Computed values

When MgCd5S6 (space group P3m1, No. 156) is calculated with DFT (LDA), the theoretical bandgap is 1.06 eV.